Computed values

## Ga3PAs2 (space group #8), +1% uniaxial strain along [010]
MACE-MPA-0 (machine-learned potential) results
total energy per atom referenced to zero strain: 0.718 meV atom⁻¹
longitudinal stress in uniaxial tension (+) or compression (−): 1.009 GPa

## hexagonal close-packed Pd, +4.5% shear strain between [1-100] and [0001]
CHGNet 0.3.0 (machine-learned potential) results
total energy per atom referenced to zero strain: 2.224 meV atom⁻¹
stress in shear: 1.031 GPa

## ZnTe (space group F-43m), +1.5% uniaxial strain along [110]
bond-order (force field) results
total energy per atom referenced to zero strain: 1.067 meV atom⁻¹
longitudinal stress in uniaxial tension (+) or compression (−): 0.816 GPa

## In2SeS, 2D form, +2.4% biaxial strain in its plane
PET-MAD-S 1.6 (machine-learned potential) results
total energy per atom referenced to zero strain: 8.798 meV atom⁻¹
avg. in-plane σ2D (tension > 0): 1.630 N/m

## CdHg2S3 (space group Cm), -3% biaxial strain in the (100) plane, other dimensions held
GGA-PBEsol results
total energy per atom referenced to zero strain: 21.27 meV atom⁻¹
average in-plane stress (tensile positive): -4.586 GPa

## hcp Ag (space group #194), +0.75% biaxial strain in the (0001) plane
PET-OMat-S (machine-learned potential) results
total energy per atom referenced to zero strain: 0.913 meV atom⁻¹
average in-plane stress (tensile positive): 1.015 GPa

## RbMg2AsSe (space group #119), -1% biaxial strain in the (001) plane
PET-OMAD-S+D3(BJ) (machine-learned potential) results
total energy per atom referenced to zero strain: 1.515 meV atom⁻¹
average in-plane stress (tensile positive): -0.794 GPa

## WMoS2Se2, 2D form, +1.6% biaxial strain in its plane
GFN1-xTB (tight binding) results
total energy per atom referenced to zero strain: 5.532 meV atom⁻¹
avg. in-plane σ2D (tension > 0): 1.728 N/m